Simulation summary

Si(100)-(2×1), with one F on each dimer atom, one impact of a neutral 25 eV Xe atom, incident along the normal, on a line that passes 1.31 Å from Si 2.5 Å below the top and 0.63 Å from Si 3.9 Å below the top, slab at 0 K, depths below the host's highest atom, negative above it
functional: r2SCAN molecular dynamics
remark: one trajectory, not a mean
distance of the incident particle from the nearest target atom 1.3 fs into the simulation: 3.63 angstrom
distance of the incident particle from the nearest target atom 11.6 fs into the simulation: 3.14 angstrom
distance of the incident particle from the nearest target atom 22.3 fs into the simulation: 2.71 angstrom
distance of the incident particle from the nearest target atom 33.2 fs into the simulation: 2.42 angstrom
distance of the incident particle from the nearest target atom 44.5 fs into the simulation: 2.43 angstrom
distance of the incident particle from the nearest target atom 55.9 fs into the simulation: 2.72 angstrom